According to OFR2, Al3Nb2Pt (space group No. 194) has a calculated E_gap of 0.00 eV.
At the DFT-HSE06 level, H6Rb2Sn (space group No. 164) (fixed K2SnH6 cell) shows a calculated E_gap of 2.24 eV.
According to HSE06+D3(BJ), ordered P2Se0.5S0.5 (space group No. 2) has a calculated E_gap of 0.77 eV.
According to r2SCANh, Ba2MgS2Br2 (space group I4/mmm) (-1% biaxial strain in the (100) plane) has a calculated E_gap of 3.56 eV.